Computed values

Q: What does MACE-MPA-0 (machine-learned potential) give for YMnCo (space group Imma) ((001) biaxial strain, ε = -1%)?
A: The total energy per atom referenced to zero strain is 0.813 meV per atom and the average in-plane stress (tensile positive) is -0.819 GPa.

Task: estimate the PET-OMAD-S (machine-learned potential) result for a sheet of NiPS3 (+1.5% biaxial strain in its plane).
Answer: total energy per atom referenced to zero strain 4.354 meV per atom and average in-plane stress (tensile positive) 1.614 N/m

Task: estimate the PBE result for InGa4As5 (space group Imm2) (-1% biaxial strain in the (001) plane).
Answer: total energy per atom referenced to zero strain 1.646 meV per atom and average in-plane stress (tensile positive) -0.999 GPa

Q: What does rigid-ion Morse (force field) give for Ca3MnO4 (space group C2/m) (+1% biaxial strain in the (010) plane)?
A: The total energy per atom referenced to zero strain is 1.731 meV per atom and the average in-plane stress (tensile positive) is 2.126 GPa.

Task: estimate the PBEsol result for ε-Bi2O3 (space group Pccn) (-0.5% biaxial strain in the (100) plane).
Answer: total energy per atom referenced to zero strain 0.353 meV per atom and average in-plane stress (tensile positive) -0.484 GPa

Task: estimate the Stillinger-Weber (force field) result for Zn2STe (space group P3m1) (ε_biax = -2.25% in the (11-20) plane, all other strains zero).
Answer: total energy per atom referenced to zero strain 17.00 meV per atom and average in-plane stress (tensile positive) -5.271 GPa

Q: What does r²SCAN give for Ni8GeSi7 (space group Cm) (ε_biax = +1.6% in the (001) plane, all other strains zero) (remark: doubtful)?
A: The total energy per atom referenced to zero strain is 7.257 meV per atom.

Q: What does SevenNet-0 (machine-learned potential) give for magnetite (Fe3O4) ((001) biaxial strain, ε = -0.8%)?
A: The total energy per atom referenced to zero strain is 0.566 meV per atom and the average in-plane stress (tensile positive) is -0.985 GPa.

Q: What does PET-OMat-S (machine-learned potential) give for ScIn3B3 (space group R3m) ((0001) biaxial strain, ε = +3%)?
A: The total energy per atom referenced to zero strain is 16.79 meV per atom and the average in-plane stress (tensile positive) is 3.475 GPa.

Task: estimate the PBEsol result for TaTe4 (space group P4/mcc) ((001) biaxial strain, ε = -2.4%) (remark: doubtful).
Answer: total energy per atom referenced to zero strain 11.89 meV per atom

Task: estimate the PBEsol result for cubic Na3SbSe4 (space group I-43m) ((001) biaxial strain, ε = +2%).
Answer: total energy per atom referenced to zero strain 2.381 meV per atom and average in-plane stress (tensile positive) 0.739 GPa

Task: estimate the PET-MAD-S 1.6 (machine-learned potential) result for Pd2SeTe (space group P-6m2) ((0001) biaxial strain, ε = -2%).
Answer: total energy per atom referenced to zero strain 6.039 meV per atom and average in-plane stress (tensile positive) -2.319 GPa

Task: estimate the MACE-MPA-0 (machine-learned potential) result for Zr2Mo2InTe8 (space group Imm2) ((001) biaxial strain, ε = +1%).
Answer: total energy per atom referenced to zero strain 1.223 meV per atom and average in-plane stress (tensile positive) 0.663 GPa

Task: estimate the PBE result for tetragonal perovskite SrZrO3 (uniaxial strain ∥ [001]: -1.6%).
Answer: total energy per atom referenced to zero strain 3.520 meV per atom and axial stress under uniaxial loading (tensile positive) -4.906 GPa

Task: estimate the PBE result for δ2-MoN (uniaxial strain ∥ [1-100]: +2%, transverse dimensions constant).
Answer: total energy per atom referenced to zero strain 6.517 meV per atom and axial stress under uniaxial loading (tensile positive) 10.71 GPa

Task: estimate the SevenNet-0 (machine-learned potential) result for Pb2Ti2P3F3 (space group Pmmm) ((001) biaxial strain, ε = -4.5%).
Answer: total energy per atom referenced to zero strain 38.87 meV per atom and average in-plane stress (tensile positive) -8.289 GPa

Task: estimate the MACE-MPA-0 (machine-learned potential) result for VWSi4 (space group C2/m) (ε_biax = +3% in the (001) plane, all other strains zero).
Answer: total energy per atom referenced to zero strain 41.29 meV per atom and average in-plane stress (tensile positive) 15.49 GPa

Task: estimate the PBEsol result for TiSiC2 (space group P3m1) (ε_biax = +1.6% in the (11-20) plane, all other strains zero).
Answer: total energy per atom referenced to zero strain 6.472 meV per atom and average in-plane stress (tensile positive) 6.155 GPa

Q: What does CHGNet 0.3.0 (machine-learned potential) give for Li2RhPtGa4 (space group R-3m) ((0001) biaxial strain, ε = +1%)?
A: The total energy per atom referenced to zero strain is 0.761 meV per atom and the average in-plane stress (tensile positive) is 0.830 GPa.

Task: estimate the PET-MAD-S 1.6 (machine-learned potential) result for B2 NiAl (space group Pm-3m) ((110) biaxial strain, ε = -3%).
Answer: total energy per atom referenced to zero strain 23.84 meV per atom and average in-plane stress (tensile positive) -11.66 GPa

Q: What does EAM (force field) give for PtAu (space group P4/mmm) (ε_biax = +1% in the (110) plane, all other strains zero)?
A: The total energy per atom referenced to zero strain is 5.368 meV per atom and the average in-plane stress (tensile positive) is 4.005 GPa.

Q: What does PBE+D4 give for Ga4AlAsPSb3 (space group Cm) (-1.5% uniaxial strain along [001]) (remark: doubtful: it includes the strain energy of another functional's geometry)?
A: The total energy per atom referenced to zero strain is -0.846 meV per atom.

Q: What does MACE-MPA-0 (machine-learned potential) give for Fe6Co5Ni (space group Pmmm) (uniaxial strain ∥ [010]: -1.6%)?
A: The total energy per atom referenced to zero strain is 1.460 meV per atom and the axial stress under uniaxial loading (tensile positive) is -2.538 GPa.

Task: estimate the rev-vdW-DF2 result for SnSb2Te4 (space group R-3m) (uniaxial strain ∥ [11-20]: -1.2%).
Answer: total energy per atom referenced to zero strain 0.749 meV per atom and axial stress under uniaxial loading (tensile positive) -0.616 GPa

Q: What does rigid-ion Morse (force field) give for GeSnO4 (space group P2_1/c) ((001) biaxial strain, ε = +1.6%)?
A: The total energy per atom referenced to zero strain is 7.537 meV per atom and the average in-plane stress (tensile positive) is 6.887 GPa.

Q: What does PET-OMat-S+D3(BJ) (machine-learned potential) give for β-GaSe (space group P63/mmc) (-0.8% biaxial strain in the (0001) plane)?
A: The total energy per atom referenced to zero strain is 1.126 meV per atom and the average in-plane stress (tensile positive) is -0.934 GPa.

Task: estimate the SCAN result for CaB2PtO6 (space group R-3) ((10-10) biaxial strain, ε = +1.5%).
Answer: total energy per atom referenced to zero strain 3.227 meV per atom and average in-plane stress (tensile positive) 3.274 GPa

Task: estimate the PET-OMat-S (machine-learned potential) result for TaMnRuAl (space group F-43m) ((001) biaxial strain, ε = -1.5%).
Answer: total energy per atom referenced to zero strain 6.202 meV per atom and average in-plane stress (tensile positive) -4.649 GPa

Task: estimate the PET-OMat-S (machine-learned potential) result for PdCo3 (space group R-3m) ((0001) biaxial strain, ε = -0.75%).
Answer: total energy per atom referenced to zero strain 1.818 meV per atom and average in-plane stress (tensile positive) -3.247 GPa

Q: What does PBEsol give for Ca5Ga2As6 (space group Pbam) ((100) biaxial strain, ε = +1.2%)?
A: The total energy per atom referenced to zero strain is 2.485 meV per atom and the average in-plane stress (tensile positive) is 1.473 GPa.

Task: estimate the PBEsol result for t-ZrO2 (uniaxial strain ∥ [001]: +0.5%).
Answer: total energy per atom referenced to zero strain 0.177 meV per atom and axial stress under uniaxial loading (tensile positive) 1.485 GPa

Q: What does PBE give for cubic BaTiO3 ((110) biaxial strain, ε = -0.75%)?
A: The total energy per atom referenced to zero strain is 1.658 meV per atom and the average in-plane stress (tensile positive) is -2.793 GPa.